Task: estimate the r2SCANh result for ScY3O6 (space group R3, no. 146) (+1% biaxial strain in the (10-10) plane).
Answer: computed E_g^dir 6.146 eV

Q: What does PBE give for BiCoTe (space group P2/m, no. 10) (+2.4% uniaxial strain along [100])?
A: The V/N is 22.9 Å³/atom.

Task: estimate the PBEsol result for InAl2BN4 (space group Cm).
Answer: formation enthalpy -0.74 eV atom⁻¹

Q: What does PBEsol give for ordered Hf0.5Zr0.5N (space group P-6m2, no. 187) (on the lattice of HfNbN2)?
A: The density of states N(E) averaged over approximately E_F ± 0.2 eV is 0.284 states/eV per atom and the average band velocity magnitude at E_F is 5.153 10⁵ m/s.